Computed values

Calculations on GaAlAsSb (space group P3m1) with PBEsol yield a volume of 26.0 A^3/atom.